DFT (PBEsol) gives Mn₂GaGe (space group I4mm) a density of states within about 0.2 eV of the Fermi level of 0.651 states/eV per atom, a mean Fermi velocity of 1.974 10⁵ m/s, a shear modulus (Hill average) of 105.8 GPa, a Young's modulus (Hill average) of 262.2 GPa, an elastic constant C11 of 313.3 GPa and an elastic constant C12 of 66.92 GPa.
PET-OMat-S (machine-learned potential) predicts that Hf substituting for La in La2Cu2O5 (space group P42/m) (1 in 8) has a substitution energy of -0.08 eV.
DFT (PBEsol) predicts that BaPt2As2 (space group I4/mmm) has a volume of 20.4 Å³ per atom.
WC gives HfMoSi₄ (space group P4/mmm) a density of states within about 0.2 eV of the Fermi level of 0.275 states/eV per atom.
r²SCAN+D3(BJ) predicts that neutral Vac_Te (next to 2 Ga) in BiSb₂GaTe₆ (space group P1) (30-atom cell) has a mean outward shift of the defect site's first shell of neighbours of 1.201 Å and a largest shift of a host atom of 1.274 Å.
DFT (PBEsol) predicts that Hf2WPt (space group Cmmm) has an elastic Debye temperature of 259.5 K.
DFT (PBEsol) predicts that the (010) surface of GaAlN₂ (space group Pna2₁) (6.3 Å film) has an ionization potential of 5.90 eV.
DFT-LDA gives YScIn₄N₆ (space group C2/m) a volume of 12.5 Å³ per atom.